DFT results

| compound | space group | case | functional | remark | result |
|---|---|---|---|---|---|
| CrSnO2 | P63/mmc | +1.5% biaxial strain in the (11-20) plane, other dimensions held | r2SCAN meta-GGA | without LO-TO splitting | top optical phonon 564 cm⁻¹ |
| rhombohedral KBiSe2 | R3m | - | r2SCAN+D3(BJ)-ATM | doubtful: it includes the strain energy of another functional's geometry | energy of formation -0.9 eV per atom |